DFT results

OsTh3H4O4(102) slab [P4/mmm, no. 123] / r2SCAN+rVV10 (remark: perhaps lowered by a distortion) / surface energy γ: 1.16 J m⁻²
LuRu2Si2 [I4/mmm], (001) surface / r2SCAN meta-GGA / surface energy γ: 1.65 J m⁻²
GaZnCuS3(150) slab [C222_1, no. 20] / r2SCAN meta-GGA / surface energy γ: 0.67 J m⁻²
Th3Pr(221) slab [Pm-3m, no. 221] / r2SCAN meta-GGA / surface energy γ: 1.09 J m⁻²
KCuNiF6 [F-43m], (211) surface / r2SCAN+U (remark: may be polar) / surface energy γ: 0.86 J m⁻²
4H-BaMnO3 [P63/mmc], (10-10) surface, another cut / r2SCAN+U / surface energy γ: 1.13 J m⁻²
TlRbBr4(101) slab [I4_1/a, no. 88] / r2SCAN+rVV10 / surface energy γ: 0.18 J m⁻²
Ta2Zr3N4(10-12) slab [P6_3/mmc, no. 194] / DFT (PBEsol) / surface energy γ: 2.48 J m⁻²
GaGe14Bi(100) slab [F-43m, no. 216] / r2SCAN meta-GGA / surface energy γ: 0.90 J m⁻²
MoMn2F7(10-1) slab [P2_1, no. 4] / r2SCAN+U / surface energy γ: 0.49 J m⁻²
Cu4ZrMg(210) slab [F-43m, no. 216] / r2SCAN meta-GGA / surface energy γ: 1.82 J m⁻²
Al6CuPd3Fe2(001) slab [Immm, no. 71] / r2SCAN meta-GGA / surface energy γ: 1.53 J m⁻²
CoMn11Ge4(021) slab [Pmm2, no. 25] / r2SCAN meta-GGA / surface energy γ: 1.35 J m⁻²
La2SrTe4(112) slab [I-42d, no. 122] / r2SCAN meta-GGA / surface energy γ: 0.49 J m⁻²
Pa2ZnSi2 [P4/mbm], (211) surface / r2SCAN meta-GGA / surface energy γ: 1.56 J m⁻²
Ti4ZnN2 [Cmcm], (001) surface / r2SCAN meta-GGA / surface energy γ: 2.28 J m⁻²